| Crystal | Space group | Theory | Remark | Mixing enthalpy with respect to Cmcm LaCN<sub>2</sub>F and Cmcm LaGeN<sub>2</sub>F [meV/atom] |
|---|---|---|---|---|
| La<sub>2</sub>GeCN<sub>4</sub>F<sub>2</sub> | C2/m | DFT-HSE06 | doubtful: it includes the strain energy of another functional's geometry | 33.46 |